DFT results

Formula; Symmetry; Method; Result
Ni9CuGe2; P4/mmm; r²SCAN; "⟨q_Bader⟩(Ni) -0.05 e; ⟨q_Bader⟩(Cu) 0.04 e; ⟨q_Bader⟩(Ge) 0.21 e"
F₆Li₂Ru; #136; r²SCAN; "⟨q_Bader⟩(Li) 0.92 e; ⟨q_Bader⟩(Ru) 2.22 e; ⟨q_Bader⟩(F) -0.68 e"
Na₃O₈V₃; #12; r2SCAN+U; "⟨q_Bader⟩(Na) 0.89 e; ⟨q_Bader⟩(V) 2.18 e; ⟨q_Bader⟩(O) -1.15 e"
CdVO3; Pnma; r2SCAN+U; "⟨q_Bader⟩(Cd) 1.36 e; ⟨q_Bader⟩(V) 2.13 e; ⟨q_Bader⟩(O) -1.16 e"
ordered Cs₁.₅Na₀.₅ThS₃; #12; r2SCAN+rVV10; "⟨q_Bader⟩(Cs) 0.79 e; ⟨q_Bader⟩(Na) 0.87 e; ⟨q_Bader⟩(Th) 2.38 e; ⟨q_Bader⟩(S) -1.33 e"
Ba₃FeNb₂O₉; #12; r2SCAN+U; "⟨q_Bader⟩(Ba) 1.59 e; ⟨q_Bader⟩(Fe) 1.52 e; ⟨q_Bader⟩(Nb) 2.80 e; ⟨q_Bader⟩(O) -1.32 e"
C₆H₁₀O₆; #5; r2SCAN+rVV10; "⟨q_Bader⟩(C) 0.91 e; ⟨q_Bader⟩(H) 0.18 e; ⟨q_Bader⟩(O) -1.21 e"
Mg3Ag; P63/mmc; r²SCAN; "⟨q_Bader⟩(Mg) 1.29 e; ⟨q_Bader⟩(Ag) -3.86 e"
AuGa₄Mg₅; #123; r²SCAN; "⟨q_Bader⟩(Mg) 1.57 e; ⟨q_Bader⟩(Au) -1.90 e; ⟨q_Bader⟩(Ga) -1.48 e"
B₆Cr₂Mg; #71; r²SCAN; "⟨q_Bader⟩(Mg) 1.69 e; ⟨q_Bader⟩(Cr) 0.93 e; ⟨q_Bader⟩(B) -0.59 e"
Sc6As5S; C2/m; r²SCAN; "⟨q_Bader⟩(Sc) 1.68 e; ⟨q_Bader⟩(As) -1.72 e; ⟨q_Bader⟩(S) -1.48 e"
LiCmMo₂O₈; #82; r²SCAN; "⟨q_Bader⟩(Li) 0.94 e; ⟨q_Bader⟩(Cm) 2.26 e; ⟨q_Bader⟩(Mo) 2.76 e; ⟨q_Bader⟩(O) -1.09 e"
Br₂Cu₃F₆Ge; #12; r2SCAN+U; "⟨q_Bader⟩(Cu) 0.85 e; ⟨q_Bader⟩(Ge) 2.79 e; ⟨q_Bader⟩(Br) -0.40 e; ⟨q_Bader⟩(F) -0.75 e"
Sc₃Y; #44; r²SCAN; ⟨q_Bader⟩(Y) 0.41 e
CrO₁₀TiV₂; #115; r2SCAN+rVV10; "⟨q_Bader⟩(Cr) 2.23 e; ⟨q_Bader⟩(Ti) 2.29 e; ⟨q_Bader⟩(V) 2.33 e; ⟨q_Bader⟩(O) -0.92 e"
Ti6MoNi5; Immm; r²SCAN; "⟨q_Bader⟩(Ti) 1.29 e; ⟨q_Bader⟩(Mo) -1.19 e; ⟨q_Bader⟩(Ni) -1.31 e"
ordered Ge₀.₅Si₀.₅; #164; r²SCAN; "⟨q_Bader⟩(Ge) -0.09 e; ⟨q_Bader⟩(Si) 0.09 e"
AlNb₂Pt; #123; r²SCAN; "⟨q_Bader⟩(Nb) 0.65 e; ⟨q_Bader⟩(Pt) -2.33 e; ⟨q_Bader⟩(Al) 1.03 e"
Cs2LiVS4; Fddd; r2SCAN+rVV10; "⟨q_Bader⟩(Cs) 0.83 e; ⟨q_Bader⟩(Li) 0.87 e; ⟨q_Bader⟩(V) 1.61 e; ⟨q_Bader⟩(S) -1.03 e"
C₃₂H₁₆I₂N₈Sn; #2; r2SCAN+rVV10; "⟨q_Bader⟩(Sn) 2.19 e; ⟨q_Bader⟩(C) 0.27 e; ⟨q_Bader⟩(N) -1.35 e; ⟨q_Bader⟩(H) 0.07 e; ⟨q_Bader⟩(I) -0.54 e"
MnGeO; Cm; r²SCAN; "⟨q_Bader⟩(Mn) 1.29 e; ⟨q_Bader⟩(Ge) -0.01 e; ⟨q_Bader⟩(O) -1.29 e"
Ni₁₅Sb₄Ta; #123; r²SCAN; "⟨q_Bader⟩(Ta) 1.36 e; ⟨q_Bader⟩(Ni) -0.16 e; ⟨q_Bader⟩(Sb) 0.27 e"
C₂SSbY₄; #187; r²SCAN; "⟨q_Bader⟩(Y) 1.81 e; ⟨q_Bader⟩(C) -2.30 e; ⟨q_Bader⟩(Sb) -1.17 e; ⟨q_Bader⟩(S) -1.47 e"
Ag₂CuO₆Se₂; #12; r2SCAN+U+rVV10; "⟨q_Bader⟩(Ag) 0.69 e; ⟨q_Bader⟩(Cu) 1.22 e; ⟨q_Bader⟩(Se) 2.03 e; ⟨q_Bader⟩(O) -1.11 e"